Calculations on RuMnCrSb (110) in F$\bar{4}$3m (slab thickness = 4.3 Å) with PBEsol+SOC (remark: doubtful: the cells may be in different spin or electronic states, so their differences needn't come from the stated change) yield a surface formation energy of 1.88 J m⁻².

Calculations on the (11-20) surface of Sn3Ge4C in P3m1 (8.1 Å film) with HISS (remark: doubtful: it includes the strain energy of another functional's geometry) yield a surface formation energy of 0.74 J m⁻².

With HISS+SOC, we obtain for NiNb (110) in P4/mmm (slab thickness = 5.7 Å) a WF of 4.04 eV.

Calculations on the point defect Zr$_{Y}$ in Co$_{3}$Y$_{2}$Ge in R$\bar{3}$m (substitution level 1/8) with DFT-PBEsol yield a substitution energy of -0.25 eV.

When LiI (Fm-3m) is measured, the band gap is 6.1 eV (NaCl structure). With sX-LDA, we obtain for rock-salt LiI a calculated minimum direct band gap of 4.743 eV.

With HSE03+SOC, we obtain for Bi$_{2}$CdCa$_{2}$ (100) in Cmc2$_{1}$ (slab thickness = 7.1 Å) an ionisation energy of 3.88 eV.

Calculations on the neutral point defect V$_{Au}$ (4-fold site) in Zn$_{4}$Au$_{3}$RhLa$_{2}$ in P$\bar{4}$m2 (30 atoms per supercell, pure elements as reference) with DFT-r2SCAN yield an energy of formation of 1.34 eV.

With PBEsol+DMFT, we obtain for PdK$_{4}$As$_{2}$ in R$\bar{3}$m a largest screened d-shell local moment in the paramagnetic phase of 0.095 μB, a largest instantaneous d-shell magnetic moment of 0.703 μB and a quasiparticle mass enhancement of 1.032.

Calculations on the neutral point defect Sn$_{In}$ in SnInPt$_{2}$Ba in P$\bar{1}$ (calculated in a cell of 30 atoms) with DFT-PBEsol yield an electronic density of states near the Fermi level (within about 0.4 eV) of 0.537 states/eV per atom.

With DD-r²SCANH, we obtain for TaAgCl$_{6}$ in R$\bar{3}$ a calculated widest band gap in the vicinity of the Fermi level of 3.703 eV and a calculated HOMO-LUMO energy gap ΔE$_{HL}$ of 3.703 eV.

Calculations on ordered Hf$_{0.5}$Zr$_{0.5}$As$_{0.5}$P$_{0.5}$ (11$\bar{2}$0) in P$\bar{6}$m2 (slab thickness = 9.2 Å) with DFT-HSE06 yield a WF of 3.87 eV.

Calculations on Ru in Fm$\bar{3}$m with AM05 yield an electronic density of states near the Fermi level (within about 0.2 eV) of 1.075 states/eV per atom and an average electron speed at the Fermi level of 6.795 10⁵ m/s.